Calculated properties

Al(C2H5)Cl(ads) → AlCl(ads) + C2H5(ads) on Al-terminated ZrAl3-type ZrAl3(110)
functional: RPBE//rev-vdW-DF2
ETS − EIS, with the adsorbed reactant as initial state: 0.43 eV

amorphous ternary oxide containing gallium and zinc in a mole ratio of 1 to 1, Ga atom (bonded to 4 O; 3.39 Å from the defect) at an O vacancy holding two H (charge +2; as one H on metal and a hydroxyl; the missing O was bonded to 2 Ga and 1 Zn; nearest metals Ga at 1.8 Å, Zn at 2.2 Å, Ga at 2.9 Å, Zn at 3.1 Å and Ga at 3.2 Å)
functional: HSE06 on r2SCAN geometries
remark: such values missed their lab check; a learned potential made the glass
⁷¹Ga quadrupole coupling C_Q (eQV_zz/h): -20.0 MHz

interstitial Cu at the Σ3 (112)[1-10] symmetric tilt grain boundary in rock-salt TiN, solute concentration at the boundary of 1 atom/0.88 nm²
functional: DFT (PBEsol)
remark: not checked against measurements
change in ideal work of separation per segregant atom, Rice-Wang thermodynamic model, segregant at its most favourable site on either fracture surface (negative if embrittling): -0.85 eV

amorphous SiO2 with 1.4 free OH per nm², one impact of a neutral 25 eV O atom, incident along the normal, aimed at a point 0.1 Å from the highest Si atom, on a line that passes 1.28 Å from O at the top and 1.96 Å from H 0.1 Å above the top, slab at 0 K, at the moment of the greatest force on the projectile
functional: PBEsol on r2SCAN geometries
remark: not checked against measurements; one trajectory, not a mean; a learned potential made the glass
P.E. w.r.t. the resting slab and a non-interacting projectile: 15.86 eV